Calculated properties

harmonic transition-state theory on optB88-vdW//rev-vdW-DF2 gives the reaction CHNH2* → NH2* + CH* on Al-terminated θ-CuAl2(001) (remark: the same calculation in rev-vdW-DF2 missed its lab check on barriers) a log10 of the forward rate coefficient in s⁻¹ at 200 °C of 4.5, a log10 of the forward rate coefficient in s⁻¹ at 300 °C of 6.1, a log10 of the forward rate coefficient in s⁻¹ at 400 °C of 7.3 and a log10(k_rev/s⁻¹) at 300 °C, per site at unit coverages of -2.9.
r²SCAN+rVV10 on r²SCAN geometries predicts that an Ru atom inserted into amorphous Ta3N5 (q = +1 e, Fermi level in mid-gap, arithmetic mean over the global-minimum sites of the cells) (remark: not checked against measurements; a learned potential made the glass; charge or spin leaves the guest in some cells; the glass settled further in some cells) has a solution energy with bulk ruthenium as the reference state of -0.16 eV and an E_sol vs. isolated Ru atom of -6.83 eV.
r²SCAN-D4//ωB97X-D3(BJ) predicts that the reaction SbHBr(g) + e⁻ → SbH⁻(g) + Br(g) (remark: not checked against measurements) has a thermochemical onset at 0 K of 1.47 eV.
rev-vdW-DF2//r²SCAN+rVV10 predicts that the reaction MoCl5 → MoCl5* (between the inhibitors) at a full inhibitor layer of butanal (bound by butanal → C4H7O* + ½ H2; 5.9 per nm²), less one molecule per cell, on Mo (110), bare (supercell area of 1.54 nm²) (remark: not checked against measurements; the adsorbed precursor is ionized, so this holds only at about one per cell; the inhibitors move aside, over an unknown barrier; the top may be a constrained point on the way into the layer) has an activation barrier relative to the adsorbed state of 0.41 eV.
DFT (LDA) gives antipolar o-HfO2 (Pbca) containing 6.25 cation% Ce in successively filled adjacent cation layers perpendicular to [010] of the polar phase (supercell of Hf30Ce2O64, σij = 0 for all components) (remark: not checked against measurements) an energy relative to the polar o-phase (Pca2_1) of -15.3 meV per formula unit.
r²SCAN with spin–orbit coupling predicts that Rh2P (Fm-3m) (remark: not checked against measurements) has a Sharvin conductance per unit area through the (001) plane of 0.798 ×10¹⁵ S/m², a Sharvin conductance per unit area through the (110) plane of 0.767 ×10¹⁵ S/m², a Sharvin conductance per unit area through the (111) plane of 0.779 ×10¹⁵ S/m² and a mean ballistic G/A, averaged over all planes of 0.778 ×10¹⁵ S/m².
CCSD(T)//PBE0-D3(BJ) gives the gas-phase reaction [BCl2(OEt)]2 → 2 BCl2(OEt) (remark: not checked against measurements) a reaction enthalpy for dissociation at 298 K of 46.1 kJ/mol.
transition-state theory on ωB97M-V//r²SCAN+rVV10 gives the reaction OH* + AcOH → OAc* + H2O (AcOH = acetic acid) on a-MoO3 with 4.1 OH/nm² (Mo native oxide model) (1.46 nm² periodic slab, gas held at 10 Pa) (remark: r2SCAN+rVV10 missed its lab check on sticking probabilities; a lower path may exist; one patch of a glass that a learned potential made) a kB T² d ln k/dT for the reaction from the adsorbed state at 250 °C of 0.56 eV, a base-10 logarithm of the unimolecular rate constant from the adsorbed state in s⁻¹ at 250 °C of 6.9, a log kb (base 10, backward reaction, s⁻¹) at 250 °C of 11.5 and a log10 γ (γ = reaction probability per collision) at 250 °C of -2.0.